Computed values

DFT (LDA) predicts that C4H2N2O4 (P21/c, No. 14) (at 4.5 GPa) has a calculated Eg (direct) of 1.900 eV. DFT (r2SCAN) gives ZrLiCsF6 (P312, No. 149) (+1.5% (0001) biaxial strain) a calculated Eg (direct) of 7.554 eV. HSE12 gives GeH3BCl5NSi (P21/m, No. 11) (at 2 GPa) a calculated Eg (direct) of 6.824 eV. GW (G0W0 from r2SCAN) predicts that AlCuSc2O5 (P3m1, No. 156) (fixed Sc2CuGaO5 cell) has a calculated Eg (direct) of 1.194 eV. hybrid DFT (HSE06) gives α-SrSiO3 (C2/c) (+1.2% uniaxial strain along [010]) a calculated Eg (direct) of 6.457 eV. evGW0@r2SCAN predicts that CdK4Cl6 (R-3c, No. 167) ((0001)-plane biaxial strain: +3%, cell clamped out of plane) has a calculated Eg (direct) of 7.277 eV. M06-SX gives AlHg2AuS4 (I-42m, No. 121) a calculated Eg (direct) of 1.182 eV. hybrid DFT (HSE06) predicts that wurtzite CdO has a calculated Eg (direct) of 1.121 eV. In the lab, CdO (Fm-3m) shows a smallest direct gap of 2.35 eV (295 K). hybrid DFT (HSE06) predicts that AlGa2B2N5 (Imm2, No. 44) ([010]–[001] shear strain: +5.4%) has a calculated Eg (direct) of 4.190 eV and an optical transition energy (median) of 10.59 eV. HSE06+D3(BJ) predicts that Sc2GeI2 (R-3m) has a calculated Eg (direct) of 1.193 eV. hybrid DFT (HSE06) predicts that Rb2KNb3O9 (P3m1) has a calculated Eg (direct) of 4.309 eV and an optical transition energy (median) of 9.460 eV. evGW0@r2SCAN gives CaAl2As2 (P63/mmc) (on the lattice of CaTl2As2) a calculated Eg (direct) of 0.538 eV.